Simulation summary

1. Mn3CoSi [P213]: DFT-r2SCAN log moment slope with log volume 0.92, hydrostatic bulk modulus 131 GPa
2. CeClF3 [C2/m, #12]: DFT-r2SCAN distance to the next valence band 0.21 eV
3. O6PtSrU [P-31c, #163]: DFT-r2SCAN electrons per atom (filled shells, O 2p) 4.7, band centre from the valence band top (filled shells, O 2p) -3.09 eV
4. Ir2Sr3Zn3 [Cmcm, #63]: DFT-r2SCAN width of hyperbolic range 0.00 eV, mean interband ε2 from 800 to 2500 nm 28
5. Cu4Ge4U3 [Immm, #71]: DFT-r2SCAN largest spin moment within a sphere 2.44 μB
6. SZn [P3m1, #156]: r2SCAN shifted to the HSE06 gap refractive index at long wavelengths 2.28, electronic permittivity 5.21, refractive index at 589 nm 2.37, birefringence at long wavelengths 0.004, birefringence at 589 nm 0.004, Abbe number 20; vs measured: SZn (cubic, F-43m): refractive index 2.35 (at 633 nm, bulk, mean index); SZn (phase not stated): electronic permittivity 5.2 (optical dielectric constant); SZn (wurtzite, P63mc): size of the birefringence 0.004 (single crystal, at 1400 nm)
7. As6HfY5 [C2/m, #12]: DFT-r2SCAN plasma frequency 3.27 eV, rms Fermi velocity 7.52 ×10⁵ m/s, resistivity times mean free path 35.2 ×10⁻¹⁶ Ω m², lowest plasma frequency 3.18 eV, highest plasma frequency 3.42 eV, resistivity times mean free path along best axis 31.8 ×10⁻¹⁶ Ω m²
8. AuCsKP [P2_1/m, #11]: r2SCAN+rVV10 shifted to the HSE06 gap calculated onset above band gap 0.32 eV, onset of direct absorption at 10 per μm 2.38 eV, direct absorption at 589 nm 2.1 per μm, efficiency of an ideal solar cell 0.5 μm thick by direct absorption 24.8 %
9. AuTa8 [I4/mmm, #139]: DFT-r2SCAN elastic constant (C11) 297 GPa, elastic constant (C12) 166 GPa, elastic constant (C13) 167 GPa, elastic constant (C33) 281 GPa, elastic constant (C44) 86.8 GPa, elastic constant (C66) 91.2 GPa
10. La2Au3Al5 [Ibam]: DFT-r2SCAN states at the Fermi level per eV per atom of its element (La 5d) 0.88, states at the Fermi level per eV per atom of its element (La 4f) 0.088, states at the Fermi level per eV per atom of its element (Au 5d) 0.093, states at the Fermi level per eV per atom of its element (Al 3p) 0.32
11. CdO8P2Pt [C2/m, #12]: DFT-r2SCAN energy of formation -1.78 eV/atom
12. Ge2Ni4ScSi2Zr2 [Immm, #71]: DFT-r2SCAN states at the Fermi level per eV per atom of its element (Sc 3d) 0.88, states at the Fermi level per eV per atom of its element (Zr 4d) 0.51, states at the Fermi level per eV per atom of its element (Ni 3d) 0.74, states at the Fermi level per eV per atom of its element (Ge 4s) 0.013, states at the Fermi level per eV per atom of its element (Ge 4p) 0.18, states at the Fermi level per eV per atom of its element (Si 3p) 0.36
13. Cl9Hg2MnRb3 [P-3m1, #164]: r2SCAN+U+rVV10 hole mass (in the ab plane) 0.56 m_e, hole mass (along c) 0.58 m_e
14. CmHI2 [R3m, #160]: r2SCAN+rVV10 shifted to the HSE06 gap refractive index at 589 nm (across c) 2.38, refractive index at 589 nm (along c) 2.35
15. Sb4Te7Y [P-3m1, #164]: r2SCAN+rVV10 reflectance (450 nm) 60 %, reflectance (550 nm) 61 %, reflectance (633 nm) 59 %, reflectance (650 nm) 58 %
16. K2AuSbCl6 [P1]: r2SCAN+rVV10 nearest neighbours (Au–Cl) 2.28 Å, nearest neighbours (Sb–Cl) 2.48 Å, nearest neighbours (K–Cl) 3.07 Å
17. Mo3NZn3 [Fd-3m, #227]: DFT-r2SCAN field gradient Vzz (Mo) 3.50 ×10²¹ V/m², field gradient's asymmetry (Mo) 0.44, quadrupole coupling size (Mo) 1.86 MHz, highest NQR line (Mo) 0.539 MHz, field gradient Vzz (N) 0.23 ×10²¹ V/m², field gradient's asymmetry (N) 0.00
18. MgTi2O4 [P21]: DFT-HSE06 sizes of the largest moments within atomic spheres (Ti) 0.66 μB
19. La6CoIn2 [C2/m]: DFT-r2SCAN wavelength (dip in reflectance) 420 nm, reflectance (dip in reflectance) 48 %
20. As2O6Sr [C2/c, #15]: DFT-r2SCAN mean Bader basin volume (Sr) 17.5 Å³, mean Bader basin volume (As) 6.6 Å³, mean Bader basin volume (O) 14.4 Å³
21. Hf3Si [Pm-3m, #221]: DFT-r2SCAN elastic constant (C11) 172 GPa, elastic constant (C12) 104 GPa, elastic constant (C44) 94.5 GPa
22. Nb2PdIn [Pmma]: DFT-r2SCAN calculated band gap 0.00 eV
23. Ba2GeS2Se2 [P2_1/m, #11]: r2SCAN+rVV10 elastic constant (C44) 20.4 GPa, elastic constant (C55) 23.6 GPa, elastic constant (C66) 14.2 GPa, elastic constant (C15) -15.3 GPa, elastic constant (C25) 0.4 GPa, elastic constant (C35) 4.3 GPa
24. InPd2SnSr [P2_1/m, #11]: DFT-r2SCAN electrons per atom (filled shells, Pd 4d) 9.4, band centre from the Fermi level (filled shells, Pd 4d) -3.18 eV, electrons per atom (filled shells, In 5s) 1.3, band centre from the Fermi level (filled shells, In 5s) -5.58 eV, electrons per atom (filled shells, In 5p) 2.2, band centre from the Fermi level (filled shells, In 5p) -2.59 eV
25. BiPd2Sc [Fm-3m, #225]: DFT-r2SCAN mean Bader basin volume (Sc) 11.2 Å³, mean Bader basin volume (Pd) 20.5 Å³, mean Bader basin volume (Bi) 23.0 Å³
26. C3Ni17Sc2 [R-3m, #166]: DFT-r2SCAN electrons per atom (filled shells, Sc 3d) 1.8, band centre from the Fermi level (filled shells, Sc 3d) -2.93 eV, electrons per atom (filled shells, Ni 3d) 8.8, band centre from the Fermi level (filled shells, Ni 3d) -2.15 eV, electrons per atom (filled shells, C 2p) 3.4, band centre from the Fermi level (filled shells, C 2p) -5.60 eV
27. Al9Cu3Y2 [C2/c, #15]: DFT-r2SCAN mean Bader charge (Y) 1.38 e, mean Bader charge (Cu) -1.81 e, mean Bader charge (Al) 0.30 e
28. Ni3TiS4 [P-43m]: DFT-r2SCAN quadrupole coupling size (Ti) 2.70 MHz, highest NQR line (Ti) 0.564 MHz, field gradient Vzz (S) -8.96 ×10²¹ V/m², field gradient's asymmetry (S) 0.14, quadrupole coupling size (S) 15.0 MHz, highest NQR line (S) 7.54 MHz
29. Ag9Mg2Zn [P4/mmm, #123]: DFT-r2SCAN colour CIELAB (L*) 94, colour CIELAB (a*) -2, colour CIELAB (b*) 27, colour CIELAB (C*) 27
30. AuIn3Pd2Y3 [P-62m, #189]: DFT-r2SCAN unscreened plasma energy of free electrons 3.66 eV, least unscreened plasma energy over polarisations 2.79 eV, lowest plasmon 11.93 eV, sunlight absorbed by an opaque piece 44 %, daylight through a 10 nm film 23 %, width of hyperbolic range 0.00 eV
31. Rh2Sb2Y [P4/nmm, #129]: DFT-r2SCAN nearest neighbours (Rh–Sb) 2.53 Å, nearest neighbours (Y–Sb) 3.31 Å
32. AsFO [P2_1, #4]: r2SCAN+rVV10 distance to the next valence band 0.80 eV